AlMg₂LiSe₄ (I4̄)
functional: DD-RSH-CAM
calculated smallest valence-to-conduction band gap at the same k-point: 4.407 eV

Mg₂BaO₃ (P3̄m1)
functional: HSE06
calculated smallest valence-to-conduction band gap at the same k-point: 2.929 eV